First-principles data

formula  symmetry  system  theory  remark  result
BAl2Sb2As  P3m1, #156  -  r2SCAN  -  bulk modulus 63 GPa
BaSrHg2Sb2  P-3m1, #164  P = 2 GPa  WC  -  density of states within about 0.2 eV of the Fermi level 0.313 states/eV per atom
PtSn4  Ccce  -  HSE12s  -  density of states within about 0.2 eV of the Fermi level 0.249 states/eV per atom
Cr2TaMoC4  Pmm2, #25  -  r2SCAN  -  longest distance from Ta to its first shell of neighbours 2.239 Å
Ga2Sn4BiAs  P1  -  r2SCAN  -  energy of formation 0.0 eV per atom
CsNaZnS2  C2/c  +1.5% uniaxial strain along [100]  r2SCAN  -  volume 26 Å³ per atom
In2Al5As4Sb3  R3m, #160  -0.75% [0001] uniaxial strain  SOGGA  -  volume 27 Å³ per atom
Y2Au4In3  P-3m1, #164  -  BLYP  doubtful: it includes the strain energy of another functional's geometry  energy of formation -0.5 eV per atom